At the MGGAC level, a neutral Ni vacancy (site 1 of 3) in La2Ni4GeSi3 (P-4m2) (30-atom cell) shows a density of states within about 0.4 eV of the Fermi energy of 0.563 states/eV per atom.
At the r²SCAN level, tetragonal Pd2CoCuIn8 (I4/mmm, #139) (remark: doubtful) shows a mixing enthalpy with respect to P4/mmm PdCoIn4 and P4/mmm PdCuIn4 of -8.451 meV/atom.
At the HSEsol level, Zn_In^0 in tetragonal Au2Zn2In (I4/mmm, #139) (25-atom supercell) shows a density of states within about 0.4 eV of the Fermi energy of 0.285 states/eV per atom.
At the PBEsol level, the (100) surface of Ga5As4Sb (I-4m2) (4.1 Å film) shows a calculated direct gap E_g,dir of 0.950 eV.
At the vdW-DF-cx level, Nb_W^0 in cubic Nb6WAl (Pm-3, #200) (supercell size: 32 atoms, reference: pure elements) (remark: doubtful: it includes the strain energy of another functional's geometry) shows a ΔE_f of 0.16 eV.
According to r²SCAN, monoclinic TcPdO4 (P21/c, #14) has a density of states within about 0.4 eV of the Fermi energy of 0.494 states/eV per atom.
According to LDA, the (010) face of monoclinic AuAg3 (C2/m, #12) (5.7 Å thick film) has a density of states within about 0.2 eV of the Fermi energy of 0.324 states/eV per atom.
According to PBEsol, Al_B in tetragonal ZrCo2BSi (I4mm, #107) (1/5 substitution) has a density of states within about 0.4 eV of the Fermi energy of 0.562 states/eV per atom.
At the HISS level, Co_Al^0 (next to 6 Al, 4 Cu and 1 Rh) in trigonal RhCoCu2Al6 (P3m1, #156) (30-atom supercell) (remark: doubtful: the cells may be in different spin or electronic states, so their differences needn't come from the stated change) shows a density of states within about 0.4 eV of the Fermi energy of 0.233 states/eV per atom.
At the HISS level, the (100) surface of Ru3RhAl4 (I4/mmm) (4.2 Å film) shows a density of states within about 0.2 eV of the Fermi energy of 0.510 states/eV per atom.
According to LDA, the (11-20) surface of Mg6Ir2Ag (P-3m1) (9.1 Å film) (remark: doubtful: it includes the strain energy of another functional's geometry) has a surface energy σ of 1.38 J/m^2.
According to TASK, orthorhombic ScGaAlP3 (C222, #21) has an average electron effective mass of 0.57 m₀.